Computed values

| formula | symmetry | method | remark | result | expt. |
|---|---|---|---|---|---|
| LuCsO2 | P2_1/m | r2SCAN+rVV10 | - | mass per unit volume 7.19 g/cm^3; E_coh per atom 5.67 eV per atom | LuCsO2 (phase not stated): density = 7.8 g/cm³ |
| WS2 containing 10^19 Ta atoms/cm³, grown at 900 °C and anion richness 0 (0 = anion-poor, 1 = anion-rich) | - | r2SCAN | an upper limit | common logarithm of the compensating charge per cubic centimetre 12 | - |